Calculated properties

| Compound | Space group | System | Method | Result |
|---|---|---|---|---|
| AlIr2SbTa2 | I-42d | - | HSE06 | theoretical minimum direct energy gap 1.245 eV; direction-averaged hole mass m_h (harmonic mean) 0.566 m_e |
| ScInSe2 | R3m | (11-20) surface, 3.8 Å film | r²SCAN | theoretical minimum direct energy gap 2.114 eV |
| As2Cs2Ga2O | - | (110) film, roughly 8 angstroms thick, using the ordered phase's crystallographic axes, outermost cesium atoms replaced by potassium | HISS | theoretical minimum direct energy gap 2.273 eV |
| HIOPb (010) surface | Pnma | 6.3 Å thick film | sX-LDA | theoretical minimum direct energy gap 3.378 eV |